Calculated properties

N_W in W(110) (site depth 2.2 Å), N displaced from the lattice site after relaxation / rev-vdW-DF2 (remark: this method missed its lab check on pure metals) / ΔE for host + NH₃(g) → host with N in place of one W + 3/2 H₂(g) + W(s): 2.51 eV / segregation energy E_seg with respect to the same type of site at a depth of 4.4 Å (negative if this site is favoured): -0.31 eV
gas-phase dissociation RuCpCl(CO)2⁺ → RuCl(CO)2 + Cp⁺ / ωB97M-V//ωB97X-D3(BJ) (remark: not checked against measurements) / dissociation energy at 0 K: 3.89 eV